β-N₄Si₃, Si self-interstitial, spin magnetic moments of 0 and 1 μB in charge states +2 and +1, respectively
functional: r2SCAN meta-GGA
remark: such values missed their lab check
spectral width of the emission at T = 0 K (e⁻ capture, initial q = +2): 0.47 eV
emission bandwidth at 0 K for hole capture by a center of charge +1: 0.43 eV